Simulation summary

Within r2SCAN+rVV10, the band of the O-H stretch of OH bonded to Hf and Si (one mode per cell) at the reacting site before the step Hf-O-H* + SiMe3(NMe2) → Hf-O-SiMe3* + HNMe2 (earlier: HfCl4 binds at O-H and loses Cl as HCl, then H2O replaces the grafted group's Cl with OH, releasing HCl (three times)) on α-cristobalite SiO₂(101) surface with 4.9 single silanol groups per nm² (cell covering 1.6 square nanometres) (remark: such values missed their lab check in r2SCAN+rVV10) is found to have a harmonic normal-mode frequency of 3693 1/cm, an anharmonic wavenumber estimated from a Morse potential of 3501 1/cm and a harmonic frequency of the deuterated isotopologue (D replacing H) of 2688 1/cm.